Computed values

formula, case, method, remark, result
a free-standing (010) film of 6 cation layers cut from polar orthorhombic (Pca21) ZrO2, "polar axis c, with 1 NH3 taken up on each face per 27 Å² cell", HSE06 on r²SCAN+rVV10 geometries, this method missed its lab check; sensitive to the arrangement of H; the k-mesh can miss a band edge, "ionisation energy (from the bulk band edge, mean of both faces) 6.38 eV"
"free-standing HfO2 slab (parent phase: polar orthorhombic Pca21, orientation: (101), cation layers: 3)", "uncapped clean surfaces, c-axis polar, sides named for the polarization inherited from the bulk on cutting", r²SCAN+rVV10, "not checked against measurements; the film left that phase as it relaxed, and what it became depends on the search; the k-mesh can miss a band edge", ionisation energy (polarization's positive face) 7.14 eV; ionisation energy (polarization's negative face) 7.14 eV; electron affinity (polarization's positive face) 3.18 eV; electron affinity (polarization's negative face) 3.18 eV; calculated band gap (counting any surface states) 3.96 eV
a free-standing (111) film of 5 cation layers cut from polar orthorhombic (Pca21) Hf0.5Zr0.5O2, "polar axis c, Hf and Zr in alternate planes, with 1 × (NH2⁻ added on the positive face and H⁺ added on the negative face) per 45 Å² cell", r²SCAN+rVV10, the same calculation in HSE06 missed its lab check; sensitive to the arrangement of H; the k-mesh can miss a band edge, "ionisation energy (from the bulk band edge, polarization's positive face) 6.63 eV; ionisation energy (from the bulk band edge, polarization's negative face) 6.42 eV"
"free-standing SnO2 in the rutile structure (P42/mnm, (100) slab, thickness = 6 cation layers)", "2×1 supercell, 1 NH3 adsorbed on each surface per 30 Å² cell", one-shot HSE06 on r²SCAN+rVV10 orbitals and geometries, not checked against measurements; sensitive to the arrangement of H; the k-mesh can miss a band edge, ionisation energy (mean of both faces) 7.23 eV
"free-standing TiO2 in the rutile structure (P42/mnm, (110) slab, thickness = 4 cation layers)", "2×1 supercell, 2 H2O adsorbed on each surface per 38 Å² cell", r²SCAN+rVV10, not checked against measurements; sensitive to the arrangement of H; the k-mesh can miss a band edge, ionisation energy (mean of both faces) 6.42 eV; electron affinity (mean of both faces) 3.95 eV; calculated band gap (counting any surface states) 2.47 eV